{"formula": "LiSrBi intermetallic", "sg": "P4/nmm, No. 129", "xc": "HSE06 hybrid DFT", "theoretical E_g [eV]": 1.16}